Calculated properties

Within optB88-vdW//rev-vdW-DF2, the reaction Ni(CH2CHCH2)(Cp)* → Ni(cyclo[CCHCHCHCH])(CH2CHCH2)* + H* on Ni/Si-terminated NiSi(111) precovered with 2.6 Si per nm² (surface cell area 1.16 nm²) (remark: the same calculation in rev-vdW-DF2 missed its lab check on clean surfaces' barriers; it binds differently on the clean surface) is found to have a TS energy shift, covered minus clean surface, gas-referenced of 0.37 eV.